Simulation summary

crystal & method & remark & log10(k_1/s⁻¹), forward step, T = 200 °C & log10(k_1/s⁻¹), forward step, T = 300 °C & log10(k_1/s⁻¹), forward step, T = 400 °C & lg(k_rev/s⁻¹) at 300 °C, site-normalised, unit coverages \\
\hline
dissociation of adsorbed PF into adsorbed F and P on Mo(110) & harmonic transition-state theory on RPBE//rev-vdW-DF2 & - & 6.5 & 7.6 & 8.3 & 0.1 \\
surface reaction cyclo[C(CH2CH3)(SiI)CHCHCHCH](ads) → EtCp(ads) + SiI(ads) on CoSi2(111) with Si termination & harmonic transition-state theory on rev-vdW-DF2 & this method missed its lab check on barriers & 5.2 & 6.9 & 8.0 & 4.1 \\